First-principles data

formula  system  functional  remark  result
amorphous In-Ga-O with In:Ga = 2:1  O atom (bonded to 2 In and 2 Ga; 3.29 Å from the defect) at an O vacancy (charge 0; the missing O was bonded to 3 In; nearest metals In at 1.7 Å, In at 2.0 Å, In at 2.2 Å, In at 3.2 Å and In at 3.3 Å)  r2SCAN  such values missed their lab check; a learned potential made the glass; the sign means little, as η is near 1  ¹⁷O QCC (C_Q) -4.03 MHz; asymmetry parameter of the nuclear quadrupole interaction 0.95
a-InGaZnO (In:Ga:Zn = 1:4:1)  O atom (bonded to 1 In and 2 Ga; 3.01 Å from the defect) at an O vacancy holding two H (charge +2; as one H on metal and a hydroxyl; the missing O was bonded to 1 In, 1 Ga and 1 Zn; nearest metals Ga at 2.1 Å, Zn at 2.2 Å, In at 2.7 Å, Ga at 2.8 Å and Zn at 3.1 Å)  HSE06 on r2SCAN geometries  such values missed their lab check; a learned potential made the glass  ¹⁷O QCC (C_Q) 6.76 MHz
amorphous Ga-Zn-O with Ga:Zn = 1:1  O atom (neighbours Ga at 1.85 Å (which has 4 O), Ga at 1.86 Å (4 O), Zn at 2.10 Å (3 O); 3.36 Å from the defect) at an O vacancy (charge 0; the missing O was bonded to 2 Ga and 1 Zn; nearest metals Ga at 1.6 Å, Zn at 1.7 Å, Ga at 2.8 Å, Zn at 3.0 Å and Ga at 3.2 Å)  r2SCAN  such values missed their lab check; a learned potential made the glass  ¹⁷O QCC (C_Q) 5.73 MHz; asymmetry parameter of the nuclear quadrupole interaction 0.25
amorphous In-Zn-O with In:Zn = 1:5  O atom (bonded to 4 Zn; 2.93 Å from the defect) at an O vacancy (charge 0; the missing O was bonded to 4 Zn; nearest metals Zn at 1.6 Å, Zn at 1.7 Å, Zn at 1.8 Å, Zn at 2.5 Å and In at 3.0 Å)  LAK on r2SCAN geometries  such values missed their lab check; a learned potential made the glass; it may ionize in a larger cell  ¹⁷O QCC (C_Q) 1.17 MHz